{"compound": "SnSi4", "space_group": "R3m", "method": "PET-OMat-S (machine-learned potential)", "formation energy [eV per atom]": 0.1}
{"compound": "hexagonal Ba3FeN3", "space_group": "#176", "method": "LDA", "remark": "doubtful: it includes the strain energy of another functional's geometry", "formation energy [eV per atom]": -0.9}
{"compound": "Mg2CdZnO4", "space_group": "P3m1", "system": "P3m1 order with 30% unlike pairs", "method": "SCAN", "remark": "doubtful: it includes the strain energy of another functional's geometry", "formation energy [eV per atom]": -2.2}
{"compound": "tetragonal BTaO4", "space_group": "#141", "method": "r2SCAN", "formation energy [eV per atom]": -2.9}
{"compound": "rhombohedral Al8C5", "space_group": "#166", "method": "SevenNet-l3i5 (machine-learned potential)", "formation energy [eV per atom]": 0.3}
{"compound": "rhombohedral ScAlGeO", "space_group": "#166", "method": "LAK", "remark": "doubtful: it includes the strain energy of another functional's geometry", "formation energy [eV per atom]": -1.6}
{"compound": "cubic PtSe", "space_group": "#225", "method": "PBEsol", "formation energy [eV per atom]": 0.0}
{"compound": "trigonal Cd4Pb2S3Se3", "space_group": "#156", "method": "rSCAN", "remark": "doubtful: it includes the strain energy of another functional's geometry", "formation energy [eV per atom]": -0.6}
{"compound": "orthorhombic NbZrGe2O8", "space_group": "#25", "method": "LDA", "remark": "doubtful: it includes the strain energy of another functional's geometry", "formation energy [eV per atom]": -2.5}
{"compound": "triclinic SrV4Au3O12", "space_group": "#2", "method": "PBE+U", "formation energy [eV per atom]": -1.9}
{"compound": "tetragonal PbSnZr2O6", "space_group": "#123", "method": "LDA", "formation energy [eV per atom]": -2.8}
{"compound": "NbO2", "space_group": "I41/amd", "expt.": "NbO2 (I41/a): formation enthalpy = -796.2 kJ/mol, or -2.751 eV/atom (298 K)", "method": "PBE", "remark": "doubtful: it includes the strain energy of another functional's geometry", "formation energy [eV per atom]": -2.5}
{"compound": "trigonal HfTi2W3N6", "space_group": "#156", "method": "PET-OMat-S (machine-learned potential)", "formation energy [eV per atom]": -0.9}
{"compound": "orthorhombic MnRu11C4", "space_group": "#38", "method": "PBE", "formation energy [eV per atom]": 0.3}
{"compound": "orthorhombic MnI2O7", "space_group": "#63", "method": "PBE+U", "formation energy [eV per atom]": -1.0}
{"compound": "rhombohedral AgLiTaNbO6", "space_group": "#146", "method": "PBEsol", "remark": "doubtful: it includes the strain energy of another functional's geometry", "formation energy [eV per atom]": -2.3}